DFT results

rev-vdW-DF2 predicts that the band of the antisymmetric deformation of CH3 bonded to N (4 modes per cell) at the reacting site before the step O-H* + O-SiMe2(NMe2)* → (O)2SiMe2* + HNMe2 (earlier: SiMe2(NMe2)2 binds at O-H and loses NMe2 as HNMe2) on amorphous SiO₂ with a surface OH density of 4.1 nm⁻² (computational cell 1.5 nm² in area) (remark: such values missed their lab check in r2SCAN+rVV10; one small patch, and a learned potential made the glass) has an intensity-weighted average harmonic wavenumber of 1449 cm-1. HSE06 at r2SCAN's lattice gives the N–N complex (Nᵢ–Nᵢ) in Si-I (charge 0, C2h symmetry, local vibrational mode: the 3rd highest of 8, shared by the defect's N and N) a harmonic vibrational frequency (64-site supercell, single k-point) of 787 cm-1.